Simulation summary

At the r2SCAN+rVV10 level, a carbon interstitial in rhombohedral germanium telluride shows a Bader charge of the C atom in charge state -2 of -1.41 e.
According to scalar-relativistic PBE0, a single gas-phase pair of neutral Mo atoms (lowest electronic state found, relative to the separate atoms) (remark: not checked against measurements) has a pair potential V(r) at r = 0.3 Å of 10523.9 eV, a pair potential V(r) at r = 0.35 Å of 7155.3 eV, a pair potential V(r) at r = 0.4 Å of 5079.5 eV, a pair potential V(r) at r = 0.45 Å of 3560.0 eV, a pair potential V(r) at r = 0.5 Å of 2562.1 eV and a pair potential V(r) at r = 0.6 Å of 1440.9 eV.
At the PBE0-D3(BJ)//ωB97X-D3(BJ) level, ion-pair production in the gas phase (e + TiOI → TiI⁺ + O⁻ + e) (remark: not checked against measurements) shows a 0 K thermochemical threshold energy of 12.31 eV.
According to LAK on r2SCAN geometries, a Ga atom (bonded to 4 O; 3.12 Å from the defect) at an O vacancy holding two H (charge 0; as two H on metals; the missing O was bonded to 3 In and 1 Zn; nearest metals Zn at 1.9 Å, In at 2.2 Å, In at 2.2 Å, In at 2.3 Å and Zn at 3.0 Å) in amorphous InGaZnO4 (remark: such values missed their lab check; a learned potential made the glass) has a ⁷¹Ga NMR quadrupolar coupling parameter C_Q of 9.2 MHz.